With PBEsol, we obtain for W₃V₂ (C2/m, #12) (+3.6% [001] uniaxial strain) (remark: doubtful) a ΔE vs. the undeformed cell of 12.87 meV/atom.